When AlIn5N6 in #157 is calculated with RPBE (remark: doubtful: it includes the strain energy of another functional's geometry), the mixing energy relative to AlN and InN in the P63mc structure is 23.47 meV/atom.